Simulation summary

thermal ALD of Ru on Ru(0001) using Ru(DMPD)2 and O₂, doses: 10 Pa for 2 s then 100 Pa for 10 s, with 5 s purges, dmpd: 2,4-dimethylpentadienyl by a mean-field microkinetic model on rev-vdW-DF2 (worse than guessing on published processes) (remark: this model missed its lab check; the model has no sink for the precursor's carbon, so any that stays limits growth; self-limited growth) => net Ru loading per cycle at T = 300 °C 1.4 atoms/nm², net Ru loading per cycle at T = 400 °C 1.6 atoms/nm²